* MnO2 (space group Pbcn, #60): r2SCAN theoretical Eg^dir 1.02 eV [expt.: MnO2 (pyrolusite, P42/mnm): band gap 0.25 eV]